Calculated properties

| crystal | symmetry | functional | result |
|---|---|---|---|
| KCdAsBr6 | P312 | r2SCAN+rVV10 | EFG Vzz (As) 0.071 ×10²¹ V/m²; η of the EFG at As 0.00; modulus of the arsenic nuclear quadrupole coupling e²Qq/h 0.532 MHz; highest zero-field quadrupole resonance frequency of the As nuclei 0.266 MHz; EFG Vzz (Br) 25.0 ×10²¹ V/m²; η of the EFG at Br 0.91 |
| velikite (Cu2HgSnS4) | - | DFT (r2SCAN) | 11 component of the elastic stiffness tensor in Voigt notation 91.2 GPa; 12 component of the elastic stiffness tensor in Voigt notation 61.6 GPa; 13 component of the elastic stiffness tensor in Voigt notation 61.0 GPa; 33 component of the elastic stiffness tensor in Voigt notation 90.6 GPa; 44 component of the elastic stiffness tensor in Voigt notation 32.6 GPa; 66 component of the elastic stiffness tensor in Voigt notation 38.2 GPa |
| La2ZnO2 | I4/mmm | DFT (r2SCAN) | spectral width of the hyperbolic regime 0.08 eV; mean imaginary dielectric constant ε₂ due to interband transitions at wavelengths of 800 to 2500 nm 6.0 |
| Th2(BO4)(PO4) | P2_1/c | DFT (r2SCAN) | effective mass of holes in the c direction 4.3 m_0; b-axis hole effective mass 6.6 m_0; mh* normal to the bc plane 50 m_0 |
| Sr2InTaO6 | C2/m | DFT (r2SCAN) | EFG Vzz (Sr) -4.38 ×10²¹ V/m²; η of the EFG at Sr 0.50; modulus of the strontium nuclear quadrupole coupling e²Qq/h 32.3 MHz; highest zero-field quadrupole resonance frequency of the Sr nuclei 5.28 MHz; EFG Vzz (In) -1.27 ×10²¹ V/m²; η of the EFG at In 0.49 |
| Ca2Au3Zn4In | P-4m2 | DFT (r2SCAN) | imaginary part of the interband dielectric function at 3 eV 4.8; imaginary part of the interband dielectric function at 5 eV 5.4 |
| Nb3Fe2 | P4/mmm | DFT (r2SCAN) | volume 15.4 Å³ per atom |
| Rb3KMo2O8 | P-3m1 | DFT (r2SCAN) | O 2p orbital occupancy per atom 4.9; occupied O 2p band center relative to the valence band maximum -1.21 eV |
| Ac2MnScS6 | P2_1/c | DFT (r2SCAN) | average Bader charge of Mn 1.36 e; average Bader charge of Sc 1.85 e; average Bader charge of Ac 2.12 e; average Bader charge of S -1.24 e |
| HfTa5 | Cmmm | DFT (r2SCAN) | imaginary part of the interband dielectric function at 3 eV 13; imaginary part of the interband dielectric function at 5 eV 14 |
| RbBaAlH6 | F-43m | DFT (r2SCAN) | volume 14.4 Å³ per atom |
| SrCu3Al5 | Cmcm | DFT (r2SCAN) | average volume of strontium atoms by Bader partitioning 19.9 Å3; average volume of copper atoms by Bader partitioning 25.9 Å3; average volume of aluminum atoms by Bader partitioning 12.3 Å3 |
| Mg6RhZn | I4/mmm | DFT (r2SCAN) | CIE 1976 lightness 88; CIELAB a* (+ red, − green) -2; b* (CIELAB color) 0.00; CIELAB chroma 2 |
| SrAsP2 | C2/m | DFT (r2SCAN) | reflectivity (450 nm) 37 %; reflectivity (550 nm) 37 %; reflectivity (633 nm) 35 %; reflectivity (650 nm) 35 % |
| RbNa2H3 | Immm | r2SCAN shifted to the HSE06 gap | photon energy at which the direct absorption coefficient reaches 1 μm⁻¹ 4.19 eV; calculated optical absorption onset relative to Eg 0.14 eV; photon energy at which the direct absorption coefficient reaches 10 μm⁻¹ 4.90 eV; direct optical absorption coefficient α at λ = 589 nm 0.00 per μm; maximum theoretical PV efficiency for a 0.5-micrometer-thick absorber (direct absorption only) 0.0 % |
| HfTiZnGa | I-4m2 | DFT (r2SCAN) | B0 119 GPa |
| TlCuInF6 | Imma | DFT (r2SCAN) | minimum Cu–F interatomic distance 1.85 Å; minimum In–F interatomic distance 2.07 Å; minimum Tl–F interatomic distance 2.69 Å |
| TlNi2S3 | R-3m | DFT (r2SCAN) | electron effective mass in the ab plane 0.40 m_0; electron effective mass along [001] 0.98 m_0 |
| Li2GdIO6 | R-3 | DFT (r2SCAN) | energy above the ground-state hull 0.0 meV/atom; cohesion energy 4.42 eV atom⁻¹; mass per unit volume 5.54 g/cm^3; SOC-corrected formation energy -1.867 eV atom⁻¹ |
| BaCdGa4O8 | Imm2 | DFT (r2SCAN) | energy above the ground-state hull 22 meV/atom; cohesion energy 4.80 eV atom⁻¹; mass per unit volume 5.69 g/cm^3 |
| BaCu3 | P6_3/mmc | DFT (r2SCAN) | ε1 at 633 nm -6.8; ε2 at 633 nm 8.2 |
| NaMo2O2(PO4)(P2O7) | P-1 | r2SCAN+U shifted to the HSE06 gap | refractive index in the long-wavelength limit 1.80; ε_inf 3.24; real part of the complex refractive index at 589 nm 1.84; long-wavelength Δn 0.112; optical anisotropy Δn (589 nm) 0.122; Abbe number Vd 25 |
| La7Ru4C9 | C2/m | DFT (r2SCAN) | La 5d projected DOS at the Fermi level (states/eV per La atom) 0.49; La 4f projected DOS at the Fermi level (states/eV per La atom) 0.074; Ru 4d projected DOS at the Fermi level (states/eV per Ru atom) 0.51; C 2p projected DOS at the Fermi level (states/eV per C atom) 0.16 |
| Mg(H2PO2)2·6H2O | P4_2/nmc | r2SCAN+rVV10 | pressure derivative of the band gap 34.3 meV/GPa; calculated bandgap volume deformation potential αV -1.02 eV; calculated volume deformation potential of the minimum direct band gap -2.16 eV; K 29.6 GPa |